{"compound": "(11-20) LaCu2InO4 surface", "space_group": "P-3m1", "system": "t_film = 9.0 Å", "method": "MACE-MPA-0 (machine-learned potential)", "γ_surf [J m-2]": 0.57}
{"compound": "Sc2Ga3AlN6", "space_group": "Cmmm", "system": "(010) surface, 19.2 Å film", "method": "HSE", "average nearest-neighbor distance ⟨dNN⟩ [Å]": 2.071, "film thickness (nucleus to nucleus) [Å]": 17.05, "closest atom–atom distance [Å]": 1.991}